Calculated properties

[DD-PBE0 on HSE06 geometries] monoclinic zirconia, H(i)-H(i), charge +1, spin 1/2, about C1 symmetry, nucleus: Zr with 7 O at 2.07 to 2.27 Å, 3.25 Å from the atom with the most spin (remark: not checked against measurements; this charge is never the stable one): quadrupolar coupling constant of ⁹¹Zr = -16.3 MHz
[PBEsol on HSE06 geometries] ordered Hf0.5Zr0.5O2 (Pc), V(O)-Al(Zr), polar orthorhombic phase, Hf and Zr in alternate (001) planes, charge +2, spin 1/2, on the O site with 2 Hf and 2 Zr at a mean 2.19 Å, about C1 symmetry, nucleus: Zr with 7 O at 2.04 to 2.51 Å, 2.51 Å from the atom with the most spin: quadrupolar coupling constant of ⁹¹Zr = -35.5 MHz, N↑ − N↓ in the atom's Voronoi cell = -0.005 electrons